- InAl3P2Sb2 (space group Cm), +2% biaxial strain in the (001) plane: DFT-PBEsol energy relative to the unstrained cell 6.709 meV/atom, mean in-plane stress, positive in tension 2.065 GPa
- K2CaCdSb2 (space group P-4m2, No. 115), +2.4% uniaxial strain along [100], other dimensions held: r²SCAN+rVV10+SOC energy relative to the unstrained cell 3.005 meV/atom, uniaxial stress, positive in tension 1.151 GPa
- RbLiSnCl6 (space group P312, No. 149), -0.8% biaxial strain in the (0001) plane: DFT (r2SCAN) energy relative to the unstrained cell 0.337 meV/atom, mean in-plane stress, positive in tension -0.231 GPa
- RbKCaSnO4 (space group P2/m, No. 10), +3% biaxial strain in the (001) plane, other dimensions held: r²SCAN+rVV10+SOC energy relative to the unstrained cell 18.88 meV/atom, mean in-plane stress, positive in tension 6.232 GPa
- Ga2BAs3 (space group I-4m2, No. 119), +3% biaxial strain in the (001) plane, other dimensions held: DFT (r2SCAN) energy relative to the unstrained cell 20.55 meV/atom, mean in-plane stress, positive in tension 5.252 GPa
- YSc2In2N5 (space group R-3m), -2.25% biaxial strain in the (0001) plane: PET-OMAD-S+D3(BJ) (machine-learned potential) energy relative to the unstrained cell 16.56 meV/atom, mean in-plane stress, positive in tension -10.20 GPa
- YTeBr (space group Pmmn, No. 59), +2% biaxial strain in the (001) plane: PET-MAD-S 1.6+D3(BJ) (machine-learned potential) energy relative to the unstrained cell 6.997 meV/atom, mean in-plane stress, positive in tension 1.566 GPa
- lead telluride (space group P6_3/mmc, No. 194), -2.4% biaxial strain in the (11-20) plane: TM energy relative to the unstrained cell 6.548 meV/atom, mean in-plane stress, positive in tension -1.070 GPa